Simulation summary

When the acid ionization reaction C2H7O7P2⁻(aq) ⇌ H⁺(aq) + C2H6O7P2²⁻(aq) (ligand, in any protonation state: 1-hydroxyethane-1,1-diphosphonate) is calculated with ωB97M-V/SMD//B3LYP-D4 with 12 explicit outer waters plus a DLPNO-CCSD(T) correction found without them (remark: the method's mean absolute error on like measurements is 1.0 log units), the pKa at 25 °C is 0.8. When HfCp(NMe2)3 adsorbed on α-cristobalite SiO2(101) with 4.9 single silanols per nm² (molecular adsorbate, areal density 0.61 nm⁻²) is calculated with ωB97M-V//r2SCAN+rVV10 (remark: the same calculation in r2SCAN+rVV10 missed its lab check), the adsorption energy (negative if bound) is -1.12 eV.